Calculated properties

MgCd$_{2}$S$_{2}$Se in I-4m2, +1.6% biaxial strain in the (001) plane by PBEsol (remark: without LO-TO splitting) -> highest Γ-point phonon frequency 336 1/cm
CaHOBr in P63mc by vdW-DF2 (remark: without LO-TO splitting) -> highest Γ-point phonon frequency 3457 1/cm